Simulation summary

We ran r²SCAN+SOC on Lu_Sc (4-fold site) in Sc5Si2Sb (No. 69) (substituted fraction x = 1/20) (remark: doubtful: it includes the strain energy of another functional's geometry) and found that its substitution energy is 0.26 eV.
We ran LDA on P_Te (next to 6 Te) in PbTe3 (No. 129) (substituted fraction x = 1/24) (remark: doubtful: it includes the strain energy of another functional's geometry) and found that its substitution energy is 0.96 eV.
We ran HSE06 on LuLi2Ag3 (No. 164) (remark: doubtful: the cell and its end members may not have kept one structure) and found that its energy of mixing from LuAg5 and LuLi5 in the C2/m structure is -143.0 meV/atom.
We ran rev-vdW-DF2 on an Ag2F5(110) slab (No. 15) (9.6 Å thick film) (remark: doubtful: it includes the strain energy of another functional's geometry) and found that its surface energy is 0.44 J/m2.
When a FeNiCu2(110) slab (No. 99) (5.3 Å thick film) is calculated with LDA (remark: doubtful: it includes the strain energy of another functional's geometry), the surface energy is 2.71 J/m2.
We ran LAK on Ag_Al in C54 RuAl2 (substituted fraction x = 1/16) (remark: doubtful: it includes the strain energy of another functional's geometry) and found that its substitution energy is 3.33 eV.
When a Ta3W2Mo3(010) slab (No. 71) (4.5 Å thick film) is calculated with HSE06, the calculated band gap is 0.00 eV.
We ran HLE17 on a film with its surfaces parallel to the (001) planes of RbNaCdO2 (thickness: approx. 7 Å, indexing: ordered cell, substitution: K for outermost Rb) and found that its ionization energy is 4.78 eV.